- HF attack in aqueous solution that breaks the Si–Si bond of the silicon model compound SiH3-SiH3, 4 further explicit waters, etchant at 1 mol/L, associative path: r²SCAN-D4/SMD//B3LYP-D4 (remark: this method missed its lab check; a structure keeps a stray imaginary mode) TS2 free energy referenced to the infinitely separated reactants (Si–Si bond rupture and H transfer, 25 °C) 97.7 kJ mol⁻¹
- the aqueous cleavage of the Ge-Ge bond of Ge(GeH3)(OH)2-GeH3 (a cluster model of germanium) by water, 6 further explicit waters, in pure water, direct path with no adduct: LC-ωPBE-D3(BJ)/SMD//B3LYP-D4 (remark: this method missed its lab check; in ωB97M-V/SMD it lies below a neighboring minimum, so is no barrier from that side) free energy of the hydrogen-transfer transition state TS2 with respect to the isolated reactants at 25 °C 121.5 kJ mol⁻¹
- the aqueous cleavage of the Si-Cl bond of SiH3-Cl by HF, 3 further explicit waters, etchant at 1 mol/L, associative path: DLPNO-CCSD(T)/CBS//B3LYP-D4 plus ωB97M-V/SMD solvation (remark: this method missed its lab check; no saddle was found, so a constrained structure stands in for it) ΔG of TS2 vs. separated reactants (Si–Cl cleavage, 25 °C) 19.2 kJ mol⁻¹
- aqueous cleavage of the Si-Si bond of SiF-Si at a corner of a ten-atom cage cut from silicon and capped with H, as on a (111) face (a cluster model of silicon) by water (helped by NH3), 3 further explicit waters, etchant at 1 mol/L, associative path: ωB97M-V/C-PCM//B3LYP-D4 (remark: this method missed its lab check; no saddle was found, so a constrained structure stands in for it) G_rel of the second TS (Si–Si bond rupture, 25 °C, zero at the isolated reactants) 45.0 kJ mol⁻¹
- Si–N bond-breaking reaction between OH⁻ and a cluster mimicking silicon nitride (Si(OH)3-NHSiF3) under aqueous conditions, 3 further explicit waters, etchant at 1 mol/L, associative path: PBE0-D3(BJ)/SMD//B3LYP-D4 (remark: this method missed its lab check; no saddle was found, so a constrained structure stands in for it) ΔG of TS2 vs. separated reactants (Si–N cleavage, 25 °C) 41.9 kJ mol⁻¹
- aqueous cleavage of the Si-Ge bond of SiH-Ge at a corner of a ten-atom cage cut from silicon and capped with H, as on a (111) face, with Si elsewhere (a cluster model of SiGe) by HF2⁻, 3 further explicit waters, etchant at 1 mol/L, associative path: r²SCAN-D4/SMD//B3LYP-D4 (remark: this method missed its lab check; no saddle was found, so a constrained structure stands in for it) ΔG of TS2 vs. separated reactants (Si–Ge cleavage, 25 °C) 94.4 kJ mol⁻¹
- In–P bond scission in In(OH)2(H2O)-PH2, a molecular model of InP, via acidic hydrolysis with H3O⁺ in water, no further explicit waters, etchant at 1 mol/L, hydrolysis: ωB97M-V/C-PCM//B3LYP-D4 (remark: this method missed its lab check; in ωB97M-V/SMD it lies below a neighboring minimum, so is no barrier from that side; includes the metal's uptake of water; the metal may hold too few waters; with so few waters the separated reactants lie too high, so the etchant seems too reactive) ΔG of TS2 vs. separated reactants (In–P cleavage, 25 °C) -34.8 kJ mol⁻¹
- aqueous HF + HCl etch step that breaks the Si-Ge bond of the SiGe model cluster Si(GeH3)(OH)2-GeH3, 3 further explicit waters, etchant at 1 mol/L, its parts already together, associative path: r²SCAN-D4/SMD//B3LYP-D4 (remark: this method missed its lab check; in ωB97M-V/SMD it lies below a neighboring minimum, so is no barrier from that side) Gibbs free energy of TS2 (2 H transfers) relative to the separated reactants at 25 °C 51.4 kJ mol⁻¹, G(TS4) − G(separated reactants) at 25 °C (TS4 involving 2 H transfers) 42.7 kJ mol⁻¹
- B–O bond scission by HF(aq) in the B(OH)2-OSi(OH)3 cluster model of borosilicate glass, 2 further explicit waters, etchant at 1 mol/L, associative path: PBE0-D3(BJ)/SMD//B3LYP-D4 (remark: this method missed its lab check; in ωB97M-V/SMD it lies below a neighboring minimum, so is no barrier from that side) free energy of the hydrogen-transfer transition state TS2 with respect to the isolated reactants at 25 °C 32.3 kJ mol⁻¹
- aqueous cleavage of the Ge-Ge bond of Ge(OGeH3)2(GeH3)-GeH3 (a cluster model of germanium under its native oxide) by HF, 3 further explicit waters, etchant at 1 mol/L, associative path: ωB97M-V/C-PCM//B3LYP-D4 (remark: this method missed its lab check; no saddle was found, so a constrained structure stands in for it) G_rel of the second TS (Ge–Ge bond rupture, 25 °C, zero at the isolated reactants) 147.0 kJ mol⁻¹
- Al-N bond breaking by H3PO4(aq) in AlN modeled as an Al(OH)F(H2O)-NHAl(OH)2(H2O) cluster, 3 further explicit waters, etchant at 1 mol/L, a path on which the metal first binds the new group: LC-ωPBE-D3(BJ)/SMD//B3LYP-D4 (remark: this method missed its lab check; no saddle was found, so a constrained structure stands in for it; includes the metal's uptake of water; the metal may hold too few waters; forms with a further bridge, which can be much lower, were left out) ΔG of TS2 vs. separated reactants (Al–N cleavage, 25 °C) -4.3 kJ mol⁻¹
- Ge-Ge bond oxidation of GeH2(OH)-GeH3 (germanium cluster model) by H2O2 with HF in aqueous solution, 3 further explicit waters, etchant at 1 mol/L, its parts already together, multistep oxidation: ωB97M-V/C-PCM//B3LYP-D4 (remark: this method missed its lab check; probably too high, as this functional overestimates saddles with a long O-O bond) Gibbs energy of the second transition state relative to the separated reactants (Ge-F forms, Ge-O forms, Ge-Ge breaks, O-O breaks and H transfer, 25 °C) 123.1 kJ/mol
- H3O⁺-promoted hydrolysis of the Ge–O bond of the SiGe oxide model cluster Ge(OH)3-OSiH3 in water, 6 further explicit waters, etchant at 1 mol/L, associative path: LC-ωPBE-D3(BJ)/SMD//B3LYP-D4 (remark: this method missed its lab check; in ωB97M-V/SMD it lies below a neighboring minimum, so is no barrier from that side; probably too high, as the hydronium must stay beside the bond) Gibbs free energy of TS2 (2 H transfers) relative to the separated reactants at 25 °C 41.4 kJ mol⁻¹
- aqueous cleavage of the Ge-Ge bond of Ge(OGeH3)(GeH3)2-GeH3 (a cluster model of germanium under its native oxide) by HF, 3 further explicit waters, etchant at 1 mol/L, direct path with no adduct: ωB97M-V/C-PCM//B3LYP-D4 (remark: this method missed its lab check; in ωB97M-V/SMD it lies below a neighboring minimum, so is no barrier from that side) free energy of the hydrogen-transfer transition state TS2 with respect to the isolated reactants at 25 °C 138.8 kJ mol⁻¹
- Si-O bond cleavage of Si(OH)2F-OH by aqueous HF together with HCl, 3 further explicit waters, etchant at 1 mol/L, its parts already together, associative path: r²SCAN-D4/SMD//B3LYP-D4 (remark: this method missed its lab check; in ωB97M-V/SMD it lies below a neighboring minimum, so is no barrier from that side) free energy of the hydrogen-transfer transition state TS2 with respect to the isolated reactants at 25 °C 16.8 kJ mol⁻¹
- the aqueous cleavage of the V-O bond of VO(OH)2-OVO(OH)2 (a cluster model of V2O5) by F⁻, 3 further explicit waters, etchant at 1 mol/L, a path on which the metal first binds the new group: r²SCAN-D4/SMD//B3LYP-D4 (remark: this method missed its lab check; the vibrations don't confirm a saddle; includes the metal's uptake of water; the metal may hold too few waters; forms with a further bridge, which can be much lower, were left out) ΔG of TS2 vs. separated reactants (V–O cleavage, 25 °C) 18.5 kJ mol⁻¹
- the aqueous cleavage of the Sn-O bond of Sn(OH)F2-OSn(OH)3 (a cluster model of SnO2) by H2O2 (keeping its O-O bond), 3 further explicit waters, etchant at 1 mol/L, a path on which the metal first binds the new group: ωB97M-V/C-PCM//B3LYP-D4 (remark: this method missed its lab check; no saddle was found, so a constrained structure stands in for it; includes the metal's uptake of water; the metal may hold too few waters; forms with a further bridge, which can be much lower, were left out) Gibbs free energy of TS2 (Sn–O bond cleavage with H transfer) relative to the separated reactants at 25 °C -78.7 kJ mol⁻¹
- the aqueous cleavage of the Si-Br bond of SiH2(SiH3)-Br (a cluster model of silicon after a halogen's etch) by F⁻, 3 further explicit waters, etchant at 1 mol/L, associative path: LC-ωPBE-D3(BJ)/SMD//B3LYP-D4 (remark: this method missed its lab check; no saddle was found, so a constrained structure stands in for it) ΔG of TS2 vs. separated reactants (Si–Br cleavage, 25 °C) -21.4 kJ mol⁻¹
- cleavage of the Si–Si bond in the Si cluster model SiH(SiH3)2-SiH3 by aqueous F⁻, 4 further explicit waters, etchant at 1 mol/L, associative path: DLPNO-CCSD(T)/CBS//B3LYP-D4 plus ωB97M-V/SMD solvation (remark: this method missed its lab check; no saddle was found, so a constrained structure stands in for it) G_rel of the second TS (Si–Si bond rupture, 25 °C, zero at the isolated reactants) 116.1 kJ mol⁻¹, Gibbs free energy of TS3 (Si-O bond formation) relative to the separated reactants at 25 °C 118.0 kJ mol⁻¹
- Si–C bond cleavage by aqueous F⁻ in the low-k organosilicate cluster model SiF3-CH3, 6 further explicit waters, etchant at 1 mol/L, associative path: LC-ωPBE-D3(BJ)/SMD//B3LYP-D4 (remark: this method missed its lab check; in ωB97M-V/SMD it lies below a neighboring minimum, so is no barrier from that side; the vibrations don't confirm a saddle) G(TS2) − ΣG(isolated reactants) for the Si–O bond-forming step at 25 °C 12.9 kJ mol⁻¹
- Si–O bond rupture in Si(OH)3-OH on reaction with HF in aqueous medium, 6 further explicit waters, etchant at 1 mol/L, associative path: ωB97M-V/SMD//B3LYP-D4 (remark: this method missed its lab check; in ωB97M-V/SMD it lies below a neighboring minimum, so is no barrier from that side) free energy of the hydrogen-transfer transition state TS2 with respect to the isolated reactants at 25 °C 29.2 kJ mol⁻¹
- aqueous cleavage of the Si-O bond in Si(OH)3-OH by H2O with help from NH3, 3 further explicit waters, etchant at 1 mol/L, associative path: DLPNO-CCSD(T)/CBS//B3LYP-D4 plus ωB97M-V/SMD solvation (remark: this method missed its lab check; in ωB97M-V/SMD it lies below a neighboring minimum, so is no barrier from that side) free energy of the hydrogen-transfer transition state TS2 with respect to the isolated reactants at 25 °C 57.6 kJ mol⁻¹, Gibbs free energy of TS3 (H transfer) relative to the separated reactants at 25 °C 58.2 kJ mol⁻¹
- aqueous-phase Si–Cl cleavage through H3PO4 attack on a Si(SiH3)3–Cl cluster representing silicon after halogen etching, 3 further explicit waters, etchant at 1 mol/L, associative path: ωB97M-V/SMD//B3LYP-D4 (remark: this method missed its lab check; no saddle was found, so a constrained structure stands in for it) ΔG of TS2 vs. separated reactants (Si–Cl cleavage, 25 °C) 52.3 kJ mol⁻¹
- bond-breaking attack of HF with H3O⁺ on the Si–Si bond of the Si model cluster SiH(SiH3)(OH)-SiH3 in water, 3 further explicit waters, etchant at 1 mol/L, its parts already together, associative path: LC-ωPBE-D3(BJ)/SMD//B3LYP-D4 (remark: this method missed its lab check; in ωB97M-V/SMD it lies below a neighboring minimum, so is no barrier from that side) free energy of the hydrogen-transfer transition state TS2 with respect to the isolated reactants at 25 °C 63.2 kJ mol⁻¹